Calculated properties

| Crystal | Symmetry | Case | Functional | Interatomic distance of the most elongated In-As neighbor pair at 12.5% strain in tension [Å] | Interatomic distance of the most elongated In-As neighbor pair at 15% strain in tension [Å] | Interatomic distance of the most elongated In-As neighbor pair at 17.5% strain in tension [Å] | Interatomic distance of the most elongated In-As neighbor pair at 20% strain in tension [Å] | Interatomic distance of the most elongated In-As neighbor pair at 21.4% strain in tension [Å] | Interatomic distance of the most elongated In-As neighbor pair at 22.5% strain in tension [Å] |
|---|---|---|---|---|---|---|---|---|---|
| indium arsenide InAs | No. 216 | [111] tensile test at a constant confining pressure of 4 GPa, other stresses relaxed, stress and strain measured from the hydrostatically compressed state | r²SCAN | 2.779 | 2.836 | 2.896 | 2.989 | 3.042 | 3.088 |